DFT results

crystal; space group; case; functional; remark; result
VSi; Cmmm; -; DFT-PBEsol; -; frequency of the lowest Γ-point optical mode (negative values denote imaginary frequencies) -63.30 cm-1
GeBiInTe₄; -; two-dimensional (2D) nanosheet, both in-plane lattice constants changed by +1%; PBE0; doubtful; ionization potential (IP) 5.66 eV
TiPdSi2; Pmn21; -; MACE-MPA-0 (machine-learned potential); -; V/N 14.2 Å3/atom
TiGeO₄; Cmmm; (010) in-plane biaxial strain of +1%; DFT-PBEsol; -; frequency of the lowest Γ-point optical mode (negative values denote imaginary frequencies) 22.57 cm-1
Al₄Se₃S; P3m1; constrained to the Ga₄Se₃S lattice; GW (G₀W₀@PBE); -; calculated bandgap 1.78 eV
Si₄C₃Ge; P3m1; -; rev-vdW-DF2; -; density of states within about 0.2 eV of the Fermi energy 0.216 states/eV per atom
Ni₃PdGeSi₃; Pm; (100) in-plane biaxial strain of +2%; PET-OMAD-S (machine-learned potential); -; V/N 13.1 Å3/atom
SnSi₄C₅; P3m1; -; GW (G₀W₀@PBE); -; calculated bandgap 1.54 eV
Al₃Hf₂C₄; P6₃/mmc; -; DFT (r2SCAN); -; formation energy from the elements -0.70 eV per atom
ZnMgNBr; R3m; -; PBE+D3(BJ); -; V/N 14.8 Å3/atom
Zn₅Mg₃O₈; P3m1; 38% unlike-species pairs, P3m1 ordering; PBEsol+D3(BJ); doubtful: it includes the strain energy of another functional's geometry; total energy minus that of the P3m1 configuration in which 25% of pairs are unlike -2.058 meV/atom
TiZr₂HfO₈; Amm2; -; SevenNet-l3i5 (machine-learned potential); -; formation energy from the elements -3.22 eV per atom